DFT results

DFT (LDA) gives Ba2MgSeO6 [Fm-3m] a mean electron effective mass of 0.30 m_e. DFT-HSE06 gives P substituting for O in GdVO4 [I41/amd] (1 in 24) (remark: doubtful) a computed widest gap near the Fermi level of 1.493 eV. HSE06+D3(BJ) predicts that a sheet of Hf4VS8Se2 [Cm] (1 layer) has a computed band gap of 0.89 eV. optB88-vdW predicts that tin substituting for indium (SnIn) in InSiTe3 [P-31m] (1 of 6 replaced) (remark: doubtful: it includes the strain energy of another functional's geometry) has a substitution energy of 0.31 eV. LAK gives AlB2N2P [I-4m2] a computed widest gap near the Fermi level of 1.772 eV and a computed gap between filled and empty levels of 1.772 eV. DFT-PBEsol predicts that a (010)-oriented surface of Fe2AgS3 [P21/c] (9.2 Å thick film) (remark: doubtful: the run may have ended in a false, metastable or unconverged electronic or spin state) has a spin polarisation near the Fermi level of -6.04 %. mBEEF predicts that the (110) surface of Ni4Si [I4/m] (3.8 Å film) (remark: doubtful: the average over energy may be far from the value at the Fermi level itself, and can even change the other way) has a density of states within about 0.2 eV of the Fermi level of 1.887 states/eV per atom. HSE12s gives zirconium substituting for scandium (ZrSc) in Sc2Ru3Ni [R-3m] (1 of 8 replaced) a density of states within about 0.4 eV of the Fermi level of 0.458 states/eV per atom. DFT-PBEsol gives H substituting for O in rock-salt BaO [Fm-3m] (1 in 16) (remark: doubtful) a substitution energy of 4.41 eV. DFT-HSE06 gives TaV5Rh2 [P-4m2] a density of states within about 0.4 eV of the Fermi level of 0.550 states/eV per atom. PBEsol+SOC predicts that Mn5Al [Cmmm] has a net magnetic moment of 0.56 μB/atom. DFT-PBEsol gives a (001)-oriented surface of CaPtGa2 [Cmcm] (13.8 Å thick film) a surface energy of 1.22 J/m2. DFT-HSE06 gives Na4La2TcReN8 [C2] an onset of strong absorption (10 per μm) of 2.916 eV, a reflectance at 589 nm of 21.03 %, a refractive index at 589 nm of 2.694, an extinction coefficient at 589 nm of 0.000, a refractive index at 193 nm of 2.193 and an extinction coefficient at 193 nm of 1.134. DFT-r2SCAN predicts that a freestanding sheet of PtSSe [C2/m] (2-layer-thick film) has an ionization energy of 5.63 eV. N12-SX predicts that a (11-20)-oriented surface of SrLaAsS [R3m] (8.6 Å thick film) has a computed band gap of 1.59 eV. PET-OMAD-S (machine-learned potential) predicts that Lu3In3Te5Se [Cm] has a formation energy of -0.81 eV/atom. r2SCAN+rVV10+SOC predicts that the (110) surface of NaRaIrH6 [F-43m] (5.6 Å film) has a computed smallest direct gap of 3.281 eV. HISS gives a neutral nitrogen interstitial defect (N_i) in W5Mo3 [R32] (32-atom host supercell) a density of states within about 0.4 eV of the Fermi level of 0.339 states/eV per atom. r2SCAN+rVV10 gives a (100)-oriented surface of Y4ZnGa3 [Imm2] (4.0 Å thick film) a density of states within about 0.2 eV of the Fermi level of 0.940 states/eV per atom. DFT-r2SCAN predicts that CeY2In3 [P4/mmm] (remark: doubtful) has a volume of 27.2 Å³/atom. DFT-HSE06 predicts that a neutral N vacancy (site 3 of 8) in GaAl4B3N8 [Cm] (32-atom cell, from the pure elements) has a formation energy of 4.87 eV. DFT-r2SCAN gives a (10-10)-oriented surface of LiTl2TiCl6 [P-3m1] (5.9 Å thick film) an electron affinity of 3.89 eV. r2SCAN+rVV10 predicts that Au6Ag5Cu [Immm] has a volume of 16.6 Å³/atom. DD-r2SCANH+SOC predicts that Hg substituting for Cd in wurtzite-stannite Cu2CdGeS4 [Pmn21] (12.5% Hg) (remark: doubtful: differences from other cells or methods may come from unequal k-meshes, smearings or other settings) has a computed widest gap near the Fermi level of 1.710 eV and a computed gap between filled and empty levels of 1.710 eV. Measurements on undoped Cu2CdGeS4 (wurtz-stannite, Pmn21) find a band gap of 2.0 eV (300 K, average or recommended value). DFT-HSE06 predicts that a (100)-oriented surface of Ca6ZnGa [I4/mmm] (13.1 Å thick film) has a density of states within about 0.2 eV of the Fermi level of 0.674 states/eV per atom. WC gives tantalum substituting for molybdenum (TaMo) in Al2MoO6 [P42/mnm] (1 of 4 replaced) a computed widest gap near the Fermi level of 0.933 eV and a computed gap between filled and empty levels of 0.000 eV. DFT-PBEsol predicts that PbCdSnTe3 [P1] has a lattice constant a of 4.433 Å, a lattice constant b of 8.795 Å and a lattice constant c of 9.878 Å. DFT (LDA) predicts that antimony substituting for tin (SbSn) in CoSn2 [I4/mcm] (doped with 25% antimony) has a density of states within about 0.4 eV of the Fermi level of 0.522 states/eV per atom. r2SCAN+rVV10 predicts that a neutral Mg vacancy in MgYPd5P2 [P4/mmm] (36-atom cell) has a density of states within about 0.4 eV of the Fermi level of 0.246 states/eV per atom. DFT-PBEsol gives a (110)-oriented surface of full-Heusler ScPd2Sn (4.6 Å thick film) a surface energy of 1.26 J/m2. DFT-HSE06 gives LiInSe2 [R-3m] a computed band gap of 1.62 eV. Experiment gives LiInSe2 (Pna21) a band gap of 2.86 eV. r2SCAN+rVV10 gives Zn substituting for Ag in Ag3AsO4 [P-43n] (1 in 12) a density of states within about 0.4 eV of the Fermi level of 0.052 states/eV per atom.